## MgTiO2 (P-6m2)
r2SCAN meta-GGA results
crystal density: 4.56 g cm⁻³
energy relative to competing phases: 177 meV atom⁻¹
energy of cohesion: 5.73 eV per atom

## GaSbO3 (R-3)
r2SCAN meta-GGA results
mean atomic volume: 15.6 Å³ per atom

## CdSnTe2(02-21) (#160)
r2SCAN+rVV10 results
surface energy: 0.34 J/m^2

## Hf6TiN8 (P-1)
r2SCAN meta-GGA results
incompressibility: 237 GPa

## CrFO (#147)
r2SCAN+U+rVV10 results
net magnetization: 0.00 μ_B/atom

## PbPdTl (#69)
r2SCAN meta-GGA results
net magnetization: 0.00 μ_B/atom

## Al2Se3 (Cc), (010) surface
DD-RSH-CAM, as a correction to r2SCAN results
remark: edges about 0.6 eV deeper on a face of like energy
DD-RSH-CAM ionization potential of the most stable surface: 6.59 eV
electron affinity (EA) from the DD-RSH-CAM hybrid functional: 3.10 eV

## NiSSe(110) (#31)
r2SCAN+rVV10 results
ionization potential: 5.14 eV